First-principles data

We ran SOGGA11 on TaVMo2S6Se2 (Pm) (remark: doubtful: it includes the strain energy of another functional's geometry) and found that its ΔH_mix relative to TaMoS3Se (R3m) and VMoS3Se (R3m) is -6.525 meV per atom.
When the (010) surface of LaY5Bi6 (C2/m) (20.0 Å film) is calculated with SOGGA (remark: doubtful: it includes the strain energy of another functional's geometry), the surface energy per unit area is 1.1 J/m².
When the (10-11) facet of TaCo6Si6 (P6/mmm) (3.6 Å film) is calculated with HISS, the calculated bandgap energy is 0.0 eV.
When a neutral zirconium vacancy (site 1 of 2) in Zr3Cr2N5 (C2/m) (30-atom cell) is calculated with r2SCAN+rVV10, the mean density of states in a window of roughly ±0.4 eV centred on E_F is 0.239 states/eV per atom, the spin polarization near E_F is -12.89 %, the net spin magnetization integrated over the cell is 13.35 Bohr magnetons and the maximum spin magnetic moment on a single atom is 2.422 Bohr magnetons.
We ran DFT-r2SCAN on Ga2AlPAs2 (P3m1) and found that its length of lattice vector a is 3.961 Å and its cell parameter along the c axis is 19.39 Å.
When a neutral aluminum antisite on the arsenic site (site 1 of 3) in Ga4Al2P3As3 (Pm) (24-atom cell) is calculated with DFT-PBEsol (remark: doubtful), the net spin magnetization integrated over the cell is 0.155 Bohr magnetons and the maximum spin magnetic moment on a single atom is 0.025 Bohr magnetons.
When the (110) facet of CoCu3Al (I4mm) (5.6 Å film) is calculated with DFT-HSE06 (remark: doubtful: it includes the strain energy of another functional's geometry), the surface energy per unit area is 1.3 J/m².
When LaAgS2O8 (P-3m1) is calculated with ωB97X (remark: doubtful: the result may have an error that comes from the set-up or the analysis), the E_onset (α = 10 μm⁻¹) is 12.96 eV, the reflectance (589 nm) is 3.551 %, the refractive index at a wavelength of 589 nm is 1.464 and the refractive index at a wavelength of 193 nm is 1.506.
When sulfur at the oxygen position (site 2 of 3) in Mn4SnO8 (C2/m) (1 in 16) is calculated with PBEsol+DMFT (remark: not the ground state), the largest persistent d-electron local moment in the paramagnet is 3.949 Bohr magnetons and the maximum instantaneous local moment of a d shell is 4.040 Bohr magnetons.
We ran DFT-PBEsol on the (110) facet of AuGaTe3 (P-1) (13.3 Å film) and found that its average nearest-neighbour interatomic distance is 2.615 Å, its extent of the slab's atomic coordinates along the surface normal is 12.80 Å and its separation of the closest pair of atoms is 2.487 Å.
When La3Ga2Ge4 (C2/m) is calculated with DFT-r2SCAN, the mean density of states in a window of roughly ±0.2 eV centred on E_F is 0.387 states/eV per atom.
We ran DFT-PBEsol on SrCu3 (R-3m) and found that its mean density of states in a window of roughly ±0.4 eV centred on E_F is 0.407 states/eV per atom.
We ran PBEsol+SOC on nickel at the copper position in TaPtCu4 (F-43m) (25% Ni) (remark: doubtful: the average over energy may be far from the value at the Fermi level itself, and can even change the other way) and found that its mean density of states in a window of roughly ±0.4 eV centred on E_F is 0.504 states/eV per atom.
When Ta3NbV2N3 (P1) is calculated with DFT-r2SCAN, the volume is 12 Å³/atom.
When tantalum at the titanium position in TiNiAl5 (R3m) (1 in 4) is calculated with TM, the mean density of states in a window of roughly ±0.4 eV centred on E_F is 0.503 states/eV per atom.
We ran optB88-vdW on Si8GeCSn6 (Cm) and found that its mean density of states in a window of roughly ±0.4 eV centred on E_F is 0.111 states/eV per atom.